DFT results

Within binary-encounter-Bethe (BEB) theory on Hartree-Fock orbitals with an ωB97M-V threshold, gaseous C5F12 (name: perfluoropentane) (remark: not checked against measurements; its ionization threshold is unsure) is found to have a total ionisation cross section σ_ion for 15 eV electrons of 0.105 Å², a total ionisation cross section σ_ion for 20 eV electrons of 0.621 Å², a total ionisation cross section σ_ion for 30 eV electrons of 4.99 Å², a total ionisation cross section σ_ion for 50 eV electrons of 11.4 Å², a total ionisation cross section σ_ion for 70 eV electrons of 14.7 Å² and a total ionisation cross section σ_ion for 100 eV electrons of 16.5 Å².